Calculated properties

With r2SCAN shifted to the HSE06 gap + spin-orbit coupling, we obtain for Rb3I2Cl [P-3m1] a photon energy hν at the 1 per micron onset of direct absorption of 4.72 eV, a computed onset energy in excess of the band gap Eg of 0.13 eV, a photon energy hν at the 10 per micron onset of direct absorption of 5.75 eV, an absorption coefficient at 589 nm from direct transitions of 0.00 per μm and a photovoltaic efficiency limit of a 0.5 μm film from direct optical transitions of 0.0 %.